First-principles data

O vacancy near the interface of SiO2 on 4H-SiC, polar (0001)/(000-1) faces, 0.9 Å into the amorphous SiO2 from interface 1, the Si face, (0001), of 4H-SiC against SiO2, total charge 0, reaction: Si-Si + H2O → Si-OH + H-Si by HSE06 hybrid DFT (remark: one path at one site in one model; the bonds that change differ from those named; an end point may not be fully relaxed; more than one step, with one saddle converged; not checked against measurements) => energy of the transition state relative to the neutral site alone and H2O in the gas 1.95 eV
ZrO2 on Al2O3 (both amorphous), Zr atom (bonded to 6 O at 2.00 to 2.30 Å; 2.5 Å from the defect's centre; 5.0 Å into the amorphous ZrO2 from the interface) at an O vacancy (charge +2; 3.1 Å into the amorphous ZrO2 from the interface) in a stack by r²SCAN ΔSCF on HSE06 geometries (remark: atoms' shifts narrowly missed their lab check; one small model of the interface; includes a wider rearrangement of the stack) => core-level Zr 3d binding-energy shift (relative to the mean line inside the amorphous ZrO2 without the defect) 0.25 eV
the aqueous reaction H2O2 + GeH(SiH3)3 → H2O + GeH(SiH3)2(OSiH3), undissociated molecules at 1 mol/L in pure water, no explicit solvent by r²SCAN-D4/SMD//B3LYP-D4 (remark: checked against only a few measurements) => Gibbs energy of reaction at 25 °C -400.3 kJ/mol
free pair of neutral tellurium and thallium atoms, lowest-energy electronic state found by scalar-relativistic r²SCAN => energy of the next electron configuration found above the lowest (2.4 Å apart) 0.64 eV
gas-phase ligand-exchange TS for TiF4 + SiH2I2 → TiF3I + SiH2FI, singlet reaction channel by ωB97X-D3(BJ) => magnitude of the imaginary frequency 139 cm-1, total Hirshfeld charge on the first reactant's atoms -0.11 e
gas-phase reaction SeH(SiMe3) → SeH + SiMe3 by r²SCAN-D4//PBE0-D3(BJ) => bond dissociation enthalpy at 298 K 332.2 kJ/mol
reaction MoHCp2* → MoH(Cp)* + (Cp)* on Mo/N-terminated β-Mo2N(001) by r²SCAN+rVV10//rev-vdW-DF2 (remark: this method puts whole depositions too far uphill) => reaction energy (each species adsorbed separately) -0.46 eV
Si3Ge (P-4m2) with Ga on 4.17% of the Si sites (1.5×10²¹ cm⁻³), ordered alloy, periodic array of neutral dopants, site beside 2 Si and 2 Ge, at the undoped r2SCAN lattice, site symmetry mm2, no spin-orbit coupling by LAK on r²SCAN geometries (remark: not checked against measurements; another form is close in energy, and other methods may prefer it) => Fermi level below the valence band edge (undoped host with as many holes in rigid bands) 0.422 eV, density of states at the Fermi level (undoped host with as many holes in rigid bands) 6e+21 per eV per cm³
CoAl in Pm-3m, B trapped at a vacancy of Al by RPBE on rescaled r²SCAN geometries (remark: not checked against measurements; run without spin, though r2SCAN would give the crystal moments) => log10 of the vacancies per host atom needed to trap half of the B (100 °C) -52.9, log10 of the vacancies per host atom needed to trap half of the B (400 °C) -29.9, log10 of the vacancies per host atom needed to trap half of the B (800 °C) -19.3
bare Ru(0001) surface, reaction C2H5S* → C2H4 + SH* at a full inhibitor layer of ethanethiol (bound by EtSH → C2H5S* + ½ H2; 6.3 per nm²), surface cell area 1.57 nm² by transition-state theory on r²SCAN+rVV10 (remark: this method missed its lab check on layers' densities and losses; a higher saddle may lie on the way; the loss may only thin the layer; the path was followed in a higher electronic state; the saddle covers only part of the step; with estimated vibrations) => log10 of the net rate per site in s⁻¹, ignoring competing reactions (150 °C) -5.7, log10 of the net rate per site in s⁻¹, ignoring competing reactions (250 °C) -2.1, log10 of the net rate per site in s⁻¹, ignoring competing reactions (350 °C) 0.3, log10 of the net rate per site in s⁻¹, ignoring competing reactions (450 °C) 2.1
a-InGaZnO4 at a low density of 5.53 g/cm³, O atom (bonded to 1 Ga and 2 Zn at 1.82 to 1.91 Å), undefected host, quenched structure no. 2 by LAK on r²SCAN geometries (remark: such values missed their lab check; a learned potential made the glass) => quadrupole coupling C_Q of ¹⁷O 4.97 MHz
gas-phase dissociative ionization e⁻ + RuCpCl(CO)2 → RuCpCl(CO) + CO⁺ + 2 e⁻ by r²SCAN-D4//ωB97X-D3(BJ) (remark: not checked against measurements) => thermochemical threshold energy at 0 K 15.61 eV